Simulation summary

TaHfN [#129] by r2SCAN → volume 14.1 Å³/atom